Relaxed structures from a DFT study of Me-amd adsorbed on Co(0001)

They can include metastable forms and reference structures, such as a clean host or a free molecule. Learned potentials proposed many of the starting structures, and made any amorphous part.

A slab (C4Co64H9N2, net moment 103.6 μB), relaxed in rev-vdW-DF2 with the first 32 atoms held:
79
Lattice="9.913 0 0 -4.9565 8.5849 0 0 0 25" pbc="T T F"
Co 0 1.431 6
Co 2.478 1.431 6
Co 4.957 1.431 6
Co 7.435 1.431 6
Co -1.239 3.577 6
Co 1.239 3.577 6
Co 3.717 3.577 6
Co 6.196 3.577 6
Co -2.478 5.723 6
Co 0 5.723 6
Co 2.478 5.723 6
Co 4.957 5.723 6
Co -3.717 7.87 6
Co -1.239 7.87 6
Co 1.239 7.87 6
Co 3.717 7.87 6
Co 1.239 0.715 8.001
Co 3.717 0.715 8.001
Co 6.196 0.715 8.001
Co 8.674 0.715 8.001
Co 0 2.862 8.001
Co 2.478 2.862 8.001
Co 4.957 2.862 8.001
Co 7.435 2.862 8.001
Co -1.239 5.008 8.001
Co 1.239 5.008 8.001
Co 3.717 5.008 8.001
Co 6.196 5.008 8.001
Co -2.478 7.154 8.001
Co 0 7.154 8.001
Co 2.478 7.154 8.001
Co 4.957 7.154 8.001
Co 2.497 1.432 10.017
Co 4.985 1.42 10.046
Co 3.708 3.579 10.022
Co 6.201 3.57 10.018
Co -2.47 5.714 10.029
Co 0.007 5.721 10.036
Co 2.474 5.717 10.033
Co 4.956 5.715 10.023
Co -3.711 7.857 10.02
Co -1.229 7.864 10.031
Co 1.249 7.88 10.047
Co 3.719 7.872 10.035
Co 0 1.44 10.065
Co 7.454 1.421 10.086
Co -1.23 3.56 10.062
Co 1.218 3.564 10.058
Co 1.31 0.68 11.929
Co 4.895 2.892 11.933
Co 3.741 0.704 11.958
Co 2.47 2.86 11.962
Co 7.37 2.931 12.007
Co -1.233 5.016 11.975
Co 1.223 4.996 11.985
Co 3.704 5.018 11.974
Co 6.195 5.024 11.959
Co -2.454 7.142 11.968
Co 2.481 7.133 11.964
Co 4.983 7.117 11.958
Co 0.023 7.168 11.978
Co 8.773 0.613 12.097
Co 6.209 0.756 12.086
Co -0.047 2.846 12.125
N 6.977 1.849 13.588
N -0.543 1.676 13.726
C 8.126 1.127 13.989
H 1.48 1.752 14.3
H 5.274 2.886 14.285
C 0.545 1.289 14.648
H 0.702 0.2 14.71
C 6.112 2.302 14.697
H 3.766 7.902 15.024
H 2.02 8.205 14.995
C 7.959 0.102 15.088
H 5.69 1.457 15.265
H 6.683 2.957 15.379
H 0.32 1.679 15.656
H 8.03 0.571 16.086

A slab (C4Co64H9N2, net moment 104.1 μB), relaxed in rev-vdW-DF2 with the first 32 atoms held:
79
Lattice="9.913 0 0 -4.9565 8.5849 0 0 0 25" pbc="T T F"
Co 0 1.431 6
Co 2.478 1.431 6
Co 4.957 1.431 6
Co 7.435 1.431 6
Co -1.239 3.577 6
Co 1.239 3.577 6
Co 3.717 3.577 6
Co 6.196 3.577 6
Co -2.478 5.723 6
Co 0 5.723 6
Co 2.478 5.723 6
Co 4.957 5.723 6
Co -3.717 7.87 6
Co -1.239 7.87 6
Co 1.239 7.87 6
Co 3.717 7.87 6
Co 1.239 0.715 8.001
Co 3.717 0.715 8.001
Co 6.196 0.715 8.001
Co 8.674 0.715 8.001
Co 0 2.862 8.001
Co 2.478 2.862 8.001
Co 4.957 2.862 8.001
Co 7.435 2.862 8.001
Co -1.239 5.008 8.001
Co 1.239 5.008 8.001
Co 3.717 5.008 8.001
Co 6.196 5.008 8.001
Co -2.478 7.154 8.001
Co 0 7.154 8.001
Co 2.478 7.154 8.001
Co 4.957 7.154 8.001
Co 2.469 1.414 10.046
Co 4.975 1.433 10.019
Co 7.453 1.43 10.037
Co -1.228 3.573 10.039
Co 1.245 3.57 10.034
Co 3.728 3.566 10.02
Co 6.211 3.579 10.034
Co 0.006 5.717 10.034
Co 2.483 5.717 10.019
Co 4.968 5.733 10.039
Co -1.247 7.855 10.046
Co 1.245 7.872 10.021
Co 3.739 7.862 10.04
Co 0.024 1.419 10.059
Co -2.467 5.736 10.056
Co -3.721 7.857 10.108
Co 3.784 0.746 11.924
Co 3.703 4.973 11.938
Co 2.445 7.148 11.94
Co 6.224 0.718 11.966
Co 8.676 0.719 11.973
Co 0.012 2.855 11.987
Co 2.479 2.87 11.961
Co 4.978 2.876 11.965
Co 7.452 2.867 11.985
Co -1.231 5.013 11.988
Co 1.235 4.997 11.971
Co 6.207 5.002 11.97
Co 0.017 7.141 11.962
Co 1.279 0.708 12.099
Co 4.892 7.113 12.074
Co -2.455 7.184 12.099
N -2.974 8.287 13.817
H 3.815 0.814 13.889
N 4.938 7.144 14.023
H 3.104 6.143 14.182
C 3.079 0.334 14.569
C -3.947 7.722 14.606
C 3.884 6.549 14.845
H 2.719 1.145 15.224
H -1.3 8.186 15.159
H 4.263 5.712 15.456
H 3.404 7.296 15.5
C -3.809 7.784 16.103
H 1.132 0.244 16.448
H -2.848 7.354 16.421
H 5.303 7.245 16.613

A slab (C4Co64H9N2, net moment 102.9 μB), relaxed in rev-vdW-DF2 with the first 32 atoms held:
79
Lattice="9.913 0 0 -4.9565 8.5849 0 0 0 25" pbc="T T F"
Co 0 1.431 6
Co 2.478 1.431 6
Co 4.957 1.431 6
Co 7.435 1.431 6
Co -1.239 3.577 6
Co 1.239 3.577 6
Co 3.717 3.577 6
Co 6.196 3.577 6
Co -2.478 5.723 6
Co 0 5.723 6
Co 2.478 5.723 6
Co 4.957 5.723 6
Co -3.717 7.87 6
Co -1.239 7.87 6
Co 1.239 7.87 6
Co 3.717 7.87 6
Co 1.239 0.715 8.001
Co 3.717 0.715 8.001
Co 6.196 0.715 8.001
Co 8.674 0.715 8.001
Co 0 2.862 8.001
Co 2.478 2.862 8.001
Co 4.957 2.862 8.001
Co 7.435 2.862 8.001
Co -1.239 5.008 8.001
Co 1.239 5.008 8.001
Co 3.717 5.008 8.001
Co 6.196 5.008 8.001
Co -2.478 7.154 8.001
Co 0 7.154 8.001
Co 2.478 7.154 8.001
Co 4.957 7.154 8.001
Co 0.008 1.422 10.027
Co 2.486 1.426 10.032
Co 4.963 1.421 10.025
Co 7.445 1.444 10.037
Co 1.252 3.579 10.029
Co 3.727 3.577 10.03
Co 6.208 3.576 10.033
Co -0.004 5.71 10.05
Co 2.483 5.725 10.03
Co 4.963 5.732 10.015
Co -3.708 7.857 10.029
Co -1.249 7.855 10.042
Co 1.249 7.871 10.03
Co 3.718 7.873 10.037
Co -1.238 3.586 10.078
Co -2.466 5.708 10.09
Co 0.042 7.167 11.944
Co 1.259 0.695 11.966
Co 3.728 0.711 11.963
Co 6.212 0.734 11.971
Co 8.691 0.715 11.968
Co 0.044 2.844 11.954
Co 4.941 2.842 11.96
Co 2.488 2.851 11.972
Co 1.282 4.997 11.979
Co 3.726 5.004 11.965
Co 6.13 4.978 12.021
Co -2.496 7.148 12.047
Co 2.487 7.154 11.978
Co 4.946 7.16 11.966
Co 7.402 2.878 12.056
Co -1.112 5.009 12.229
N -2.032 3.851 13.615
N -2.048 6.168 13.604
C 7.01 5.005 13.803
H -0.774 2.407 14.493
H -0.755 7.582 14.483
C -1.469 3.199 14.807
C -1.457 6.797 14.797
H 5.416 4.115 14.949
H 5.411 5.893 14.941
C 6.059 5.006 14.981
H 7.643 2.74 15.41
H -0.918 3.921 15.434
H -0.911 6.059 15.408
H -2.244 7.261 15.414
H 6.602 5.011 15.944

A slab (C4Co64H9N2, net moment 104.1 μB), relaxed in rev-vdW-DF2 with the first 32 atoms held:
79
Lattice="9.913 0 0 -4.9565 8.5849 0 0 0 25" pbc="T T F"
Co 0 1.431 6
Co 2.478 1.431 6
Co 4.957 1.431 6
Co 7.435 1.431 6
Co -1.239 3.577 6
Co 1.239 3.577 6
Co 3.717 3.577 6
Co 6.196 3.577 6
Co -2.478 5.723 6
Co 0 5.723 6
Co 2.478 5.723 6
Co 4.957 5.723 6
Co -3.717 7.87 6
Co -1.239 7.87 6
Co 1.239 7.87 6
Co 3.717 7.87 6
Co 1.239 0.715 8.001
Co 3.717 0.715 8.001
Co 6.196 0.715 8.001
Co 8.674 0.715 8.001
Co 0 2.862 8.001
Co 2.478 2.862 8.001
Co 4.957 2.862 8.001
Co 7.435 2.862 8.001
Co -1.239 5.008 8.001
Co 1.239 5.008 8.001
Co 3.717 5.008 8.001
Co 6.196 5.008 8.001
Co -2.478 7.154 8.001
Co 0 7.154 8.001
Co 2.478 7.154 8.001
Co 4.957 7.154 8.001
Co 2.487 1.423 10.04
Co -1.242 3.562 10.039
Co 1.245 3.562 10.034
Co 3.727 3.562 10.037
Co 6.213 3.562 10.04
Co -2.47 5.722 10.019
Co 0.015 5.72 10.019
Co 2.486 5.706 10.019
Co 4.958 5.717 10.021
Co -3.709 7.867 10.034
Co -1.23 7.868 10.034
Co 1.249 7.886 10.047
Co 3.726 7.883 10.046
Co -0.004 1.414 10.056
Co 4.979 1.416 10.06
Co 7.444 1.441 10.108
Co -1.216 5.037 11.938
Co 6.185 5.04 11.94
Co 2.485 7.08 11.925
Co 1.24 0.706 11.988
Co 3.731 0.708 11.987
Co 2.483 2.844 11.985
Co 0.011 2.854 11.969
Co 4.955 2.858 11.974
Co 1.237 4.982 11.965
Co 3.73 4.982 11.966
Co -0.006 7.149 11.96
Co 4.977 7.145 11.963
Co -2.471 7.163 11.971
Co 6.224 0.688 12.102
Co 8.662 0.678 12.095
Co 7.438 2.938 12.074
N 7.451 0.578 13.815
H 2.345 7.027 13.892
N 7.453 2.882 14.023
H -2.587 4.966 14.193
C 7.497 1.703 14.604
C 2.495 7.897 14.567
C 7.462 4.091 14.847
H 3.451 7.718 15.087
H 1.659 7.843 15.285
H -1.488 4.222 15.371
H 6.639 4.094 15.581
C 7.598 1.554 16.098
H 8.412 0.864 16.362
H 6.668 1.13 16.509
H 7.785 2.509 16.593

A slab (C4Co64H9N2, net moment 103.8 μB), relaxed in rev-vdW-DF2 with the first 32 atoms held:
79
Lattice="9.913 0 0 -4.9565 8.5849 0 0 0 25" pbc="T T F"
Co 0 1.431 6
Co 2.478 1.431 6
Co 4.957 1.431 6
Co 7.435 1.431 6
Co -1.239 3.577 6
Co 1.239 3.577 6
Co 3.717 3.577 6
Co 6.196 3.577 6
Co -2.478 5.723 6
Co 0 5.723 6
Co 2.478 5.723 6
Co 4.957 5.723 6
Co -3.717 7.87 6
Co -1.239 7.87 6
Co 1.239 7.87 6
Co 3.717 7.87 6
Co 1.239 0.715 8.001
Co 3.717 0.715 8.001
Co 6.196 0.715 8.001
Co 8.674 0.715 8.001
Co 0 2.862 8.001
Co 2.478 2.862 8.001
Co 4.957 2.862 8.001
Co 7.435 2.862 8.001
Co -1.239 5.008 8.001
Co 1.239 5.008 8.001
Co 3.717 5.008 8.001
Co 6.196 5.008 8.001
Co -2.478 7.154 8.001
Co 0 7.154 8.001
Co 2.478 7.154 8.001
Co 4.957 7.154 8.001
Co 0.01 1.426 10.033
Co 4.961 1.44 10.037
Co 7.446 1.425 10.019
Co -1.228 3.58 10.02
Co 1.263 3.565 10.045
Co 6.19 3.569 10.038
Co -2.481 5.723 10.035
Co -0.004 5.725 10.02
Co 2.502 5.707 10.047
Co -3.714 7.867 10.039
Co -1.241 7.872 10.035
Co 1.242 7.858 10.019
Co 3.726 7.863 10.033
Co 2.484 1.445 10.055
Co 3.738 3.566 10.105
Co 4.946 5.711 10.057
Co 6.223 0.681 11.938
Co 7.477 2.855 11.94
Co 1.182 5.04 11.928
Co 1.242 0.72 11.985
Co 3.718 0.709 11.967
Co 8.691 0.706 11.97
Co -0.007 2.85 11.961
Co -1.257 5.011 11.966
Co 6.202 5.01 11.971
Co 4.953 7.146 11.986
Co -2.487 7.159 11.985
Co -0.013 7.168 11.965
Co 2.487 7.164 11.959
Co 5.029 2.821 12.073
Co 2.461 2.893 12.089
Co 3.69 4.997 12.1
N 2.981 3.995 13.811
H 1.242 5.241 13.889
N 4.959 2.812 14.018
H 6.829 1.888 14.2
C 3.911 3.358 14.597
C 1.887 4.632 14.561
C 5.98 2.166 14.843
H 1.223 3.898 15.047
H 5.605 1.236 15.306
H 2.267 5.351 15.308
H 6.362 2.84 15.627
C 3.701 3.295 16.086
H 2.678 2.971 16.318
H 3.838 4.289 16.542
H 4.395 2.602 16.567
